DFT results

| crystal | case | method | remark | Cd 3d core-level shift relative to the perfect crystal [eV] |
|---|---|---|---|---|
| cubic CdTe | As–P complex (AsTe–PTe), charge +2, atom: Cd with 1 P at 2.50 Å and 2 Te at 2.78 to 2.79 Å, 2.5 Å from the defect | PBEsol ΔSCF on r2SCAN geometries | such values missed their lab check, which had only other elements | 0.68 |